DFT-r2SCAN gives HfCu$_8$Au$_3$ (space group R3m) a colour CIELAB (L*) of 81, a colour CIELAB (a*) of 1, a colour CIELAB (b*) of -1 and a colour CIELAB (C*) of 2.